Calculated properties

1. tetragonal MoCs<sub>2</sub>OBr<sub>5</sub> [I4mm], +3% biaxial strain in the (001) plane, other dimensions held: PBEsol highest spin magnetic moment among all atomic sites 0.438 μB, E<sub>strain</sub> 3.682 meV/atom, average in-plane stress (tensile positive) 0.541 GPa
2. rhombohedral BiFeO3 [R3c]: PBEsol highest spin magnetic moment among all atomic sites 3.521 μB; vs measured: ordered moment 3.75 μB (R3c, for Fe)
3. tetragonal AlNi<sub>2</sub>AgO<sub>4</sub> [I-42m]: BEEF-vdW highest spin magnetic moment among all atomic sites 1.519 μB
4. cubic MnZrBa<sub>2</sub>O<sub>6</sub> [Fm-3m]: r²SCAN+rVV10 (remark: not the ground state) highest spin magnetic moment among all atomic sites 2.625 μB
5. half-Heusler PdGdSb: MVS highest spin magnetic moment among all atomic sites 6.827 μB
6. monoclinic K<sub>2</sub>RbGd<sub>3</sub>S<sub>6</sub> [C2/m]: PBEsol+SOC highest spin magnetic moment among all atomic sites 6.735 μB, max. abs. orbital moment on a single atom 0.028 μB
7. trigonal Mn<sub>2</sub>ZrO<sub>6</sub> [P-31m], at 2.5 GPa: PBEsol (remark: not the ground state) highest spin magnetic moment among all atomic sites 2.482 μB
8. rhombohedral RuCoF<sub>6</sub> [R-3], at 3 GPa: r²SCAN+rVV10 highest spin magnetic moment among all atomic sites 2.790 μB